Computed values

PBEsol predicts that YSc4N5 (space group I4/m) (remark: without LO-TO splitting) has a highest optical phonon frequency at Γ of 567 cm^-1. LDA gives a sheet of ZrS2 (uniaxial ΔL/L0 = +4.8% along the in-plane direction orthogonal to a shortest lattice vector) an E(ε) − E(0) of 20.56 meV atom⁻¹ and a uniaxial stress (tension positive) of 3.572 N/m. PBE+D3(BJ) gives BiVSe4 (space group Cm) (at 2 GPa) a near-Fermi-level density of states (DOS, window half-width ≈ 0.2 eV) of 0.530 states/eV per atom, a spin polarization near the Fermi level of 8.08 % and a largest on-site spin moment of 0.291 μB. rSCAN predicts that a sheet of Bi2Te3 has an E_vac − E_CBM of 4.53 eV. r2SCAN gives IrMoO5 (space group Amm2) (-2.4% biaxial strain in the (001) plane) (remark: doubtful) an E(ε) − E(0) of 29.48 meV atom⁻¹. PBEsol predicts that WCu (space group R-3m) (biaxial ε∥ = -1.5%, (0001) plane) has a volume per atom of 13.6 Å³/atom. PBE predicts that Sn3C5 (space group P-43m) (remark: doubtful) has a near-Fermi-level density of states (DOS, window half-width ≈ 0.2 eV) of 0.157 states/eV per atom. MACE-MPA-0+D3(BJ) (machine-learned potential) gives In6P3As2Sb (space group P1) a bulk modulus B0 of 62 GPa. PBE+U gives Eu8CoAl3 (space group P6_3mc) a volume per atom of 32.7 Å³/atom. PET-OMat-S (machine-learned potential) gives BaCeO2F2 (space group R3m) (biaxial ε∥ = +1%, (10-10) plane) a volume per atom of 17.1 Å³/atom. LDA gives ZrTi3O8 (space group Cmmm) (+1.5% shear strain between [100] and [010]) a mean nearest-neighbor separation of 1.945 angstrom, a shortest O–neighbor distance in the first coordination shell of 1.918 angstrom and a distance from O to its farthest first-shell neighbor of 2.060 angstrom. PBEsol predicts that ZnSe (biaxial ε∥ = +1.5%, (001) plane) has an E(ε) − E(0) of 1.975 meV atom⁻¹ and an average in-plane normal stress (+ tensile, − compressive) of 1.077 GPa.